First-principles data

Task: estimate the HSE06 hybrid DFT result for trigonal ordered HfS0.5SeTe0.5 (#156) (remark: doubtful: it includes the strain energy of another functional's geometry).
Answer: heat of formation -1.44 eV atom⁻¹

Task: estimate the DFT (PBEsol) result for Mg3RhGa2 (Immm) (+2% uniaxial strain along [100], other dimensions held) (remark: without LO-TO splitting).
Answer: highest-frequency Γ mode without LO–TO splitting 291 cm^-1

Task: estimate the r2SCAN meta-GGA result for tetragonal Ru2SiP (#123).
Answer: phonon-limited in-plane resistivity ρab at 300 K 24.83 μΩ·cm, phonon-limited resistivity along the c axis at 300 K 34.62 μΩ·cm, λep 1.156 and electron mean free path λ (300 K) 4.825 nm

Q: What does DFT (PBEsol) give for cubic NbMo (#221)?
A: The heat of formation is -0.13 eV atom⁻¹.

Q: What does WC give for cubic Mg2ScCu (#216)?
A: The N(E) within ~0.2 eV of EF is 0.625 states/eV per atom and the average Fermi velocity is 3.849 10⁵ m/s.

Q: What does PET-OMat-S (machine-learned potential) give for rhombohedral ordered Mg0.25Hg0.25Zn0.5S (#160)?
A: The second-order elastic constant C44 is 20.58 GPa, the Poisson's ratio (Voigt–Reuss–Hill average) is 0.322, the longitudinal sound velocity vl (polycrystalline) is 4.505 km/s, the transverse acoustic velocity vT in polycrystalline form is 2.308 km/s and the Debye temperature from elastic constants is 272.6 K.

Q: What does DFT (PBEsol) give for tetragonal AgAl4 (#139)?
A: The lowest Γ-point phonon frequency excluding acoustic modes (imaginary reported as negative) is 65.79 cm^-1.

Task: estimate the MACE-MPA-0 (machine-learned potential) result for Cd2Zn3O5 (Cm).
Answer: heat of formation -1.38 eV atom⁻¹

Q: What does PET-MAD-S 1.6 (machine-learned potential) give for trigonal ordered Ba0.5Ca0.5AuP (#164)?
A: The lowest Γ-point phonon frequency excluding acoustic modes (imaginary reported as negative) is 56.41 cm^-1.

Task: estimate the DD-r2SCANH result for cubic Cs2RbRhCl6 (#225) (+3% shear strain between [110] and [001]).
Answer: calculated lowest direct bandgap 5.496 eV

Q: What does DFT (PBEsol) give for Cd2Mg2SeTe3 (R3m)?
A: The atomic volume is 32.0 A^3/atom.

Q: What does HISS+SOC give for Cs5F4Cl (C2/m) (+3.38% shear strain between [100] and [010])?
A: The calculated electronic band gap is 7.18 eV.

Task: estimate the rVV10 result for hexagonal C6N6O3 (#176) (at 2 GPa) (remark: without LO-TO splitting).
Answer: highest-frequency Γ mode without LO–TO splitting 2179 cm^-1

Q: What does HISS give for rhombohedral ordered HfGa0.5Al1.5 (#166)?
A: The calculated electronic band gap is 0.00 eV.

Q: What does GW (G₀W₀@r2SCAN) give for Li4CuNBrCl (Imm2) (+1% biaxial strain in the (010) plane, other dimensions held)?
A: The calculated lowest direct bandgap is 2.228 eV.

Task: estimate the mBJ result for rhombohedral TiSn3S5Se3 (#160).
Answer: directional harmonic mean hole mass ⟨1/mh*⟩⁻¹ 0.780 m_e